DFT results

With r²SCAN, we obtain for HoPt2In in P63/mmc a unscreened plasma energy of free electrons of 4.85 eV, a least unscreened plasma energy over polarisations of 4.30 eV, a lowest plasmon of 12.62 eV, a plasmonic quality −ε1/ε2 at 633 nm of 0.28, a sunlight absorbed by an opaque piece of 39 % and a daylight through a 10 nm film of 34 %.